DFT results

Ge5Si5C4 [R3m]
functional: MACE-MPA-0 (machine-learned potential)
G_Hill: 40.32 GPa
E_Hill: 106.9 GPa
elastic stiffness constant C11: 132.0 GPa
elastic stiffness constant C12: 57.93 GPa
elastic stiffness constant C13: 89.87 GPa
elastic stiffness constant C33: 253.7 GPa

TaNbPt14 [P-1]
functional: r²SCAN
electronic density of states near the Fermi level (within about 0.4 eV): 0.752 states/eV per atom

Zr4WN4 [I4/m]
functional: r²SCAN
mass density: 8.805 g/cm3
mean distance to the closest neighbouring atom: 2.219 Å
cell parameter a: 7.048 Å
length of lattice vector c: 4.592 Å
average distance from the W site to its 4 nearest neighbors: 2.201 Å

Mg2Ge2P3As [C2]
functional: PET-MAD-S 1.6 (machine-learned potential)
V/N: 22.8 A^3/atom